First-principles data

DFT-r2SCAN gives MgNiAl4 (Cmcm) a shear modulus of 49.1 GPa, a Young's modulus of 125 GPa, a Poisson ratio of 0.27, a density of 3.26 g/cm³, a hydrostatic bulk modulus of 91.2 GPa and a universal anisotropy index of 0.88.
DFT-r2SCAN predicts that Nb2PdSn (Immm) has a shear modulus of 49.9 GPa, a Young's modulus of 137 GPa, a Poisson ratio of 0.37, a density of 9.67 g/cm³, a hydrostatic bulk modulus of 174 GPa and a universal anisotropy index of 6.3.